We ran r2SCAN+rVV10 on Rb3Pa2NpTe6 [C2/m] and found that its sizes of spin moments (with spin-orbit coupling, Pa) is 1.36 μB and its sizes of spin moments (with spin-orbit coupling, Np) is 3.80 μB.
When Ti4V2Sn3C3 [C2/c] is calculated with r2SCAN, the sizes of spin moments (with spin-orbit coupling, V) is 0.66 μB.
When Mn3WO6 [R-3] is calculated with r2SCAN+U, the sizes of spin moments (with spin-orbit coupling, Mn) is 4.14 μB.
We ran r2SCAN+rVV10 on TlPdH2F8 [P-1] and found that its sizes of spin moments (with spin-orbit coupling, Pd) is 0.55 μB.
When MnSnF4 [C2/c] is calculated with r2SCAN+U, the sizes of spin moments (with spin-orbit coupling, Mn) is 4.20 μB.
When Rb2CeU2S6 [C2/m] is calculated with r2SCAN+rVV10, the sizes of spin moments (with spin-orbit coupling, Ce) is 1.01 μB, the sizes of spin moments (with spin-orbit coupling, U) is 2.12 μB and the net spin moment (with spin-orbit coupling) is 5.75 μB per formula unit.
We ran r2SCAN on RbPuO4 [P2_1/c] and found that its sizes of spin moments (with spin-orbit coupling, Pu) is 0.90 μB.
We ran r2SCAN on MnFe2SnN [P4/mmm] and found that its sizes of spin moments (with spin-orbit coupling, Mn) is 3.03 μB, its sizes of spin moments (with spin-orbit coupling, Fe) is 2.37 μB and its net spin moment (with spin-orbit coupling) is 1.75 μB per formula unit.